DFT results

We ran one-shot HSE06 on r²SCAN+rVV10 orbitals and geometries on a free-standing (101) film of 6 cation layers cut from polar orthorhombic (Pmn21) HfO2 (indexed on a 3.4 × 5.1 × 3.8 Å cell, with 1 × (OH⁻ added on the positive face and H⁺ added on the negative face) per 26 Å² cell, faces named by its polarization as cut) (remark: not checked against measurements; the film left that phase as it relaxed, and what it became depends on the search; rough, as the bare film leaves this phase) and found that its reaction energy relative to the bare film per pair of charges added to the surfaces, with uptake of H2O (negative if favorable) is 0.510 eV. We ran PBEsol on r²SCAN+rVV10 geometries on a freestanding Hf0.5Zr0.5O2 membrane with (011) faces and 8 cation layers, derived from the polar oIII polymorph (Pca2_1) (polar axis c, Hf and Zr in alternate planes, with 1 × (O replaced by N on the positive face and O replaced by F on the negative face) per 37 Å² cell) (remark: not checked against measurements; rough, as the bare film leaves this phase) and found that its energy change from the bare film (per pair of charges put on the faces, taking up HF and NH3 and giving off H2O, negative if favorable) is 1.780 eV.